- Ga substituting for one Mo atom at a depth of 4.6 Å in Mo(100): RPBE on rescaled rev-vdW-DF2 geometries (remark: the same calculation in rev-vdW-DF2 missed its lab check on pure metals; run without spin, though it may be magnetic) energy change on replacing one molybdenum atom with gallium drawn from gaseous GaH3 less 3/2 H2, the removed atom going to solid molybdenum -0.84 eV
- P substituting for one Rh atom at a depth of 4.3 Å in Rh(111): r2SCAN+rVV10 on rescaled rev-vdW-DF2 geometries (remark: the same calculation in rev-vdW-DF2 missed its lab check on pure metals; the slab may have a lower magnetic state) energy change on replacing one rhodium atom with phosphorus drawn from gaseous PH3 less 3/2 H2, the removed atom going to solid rhodium -0.23 eV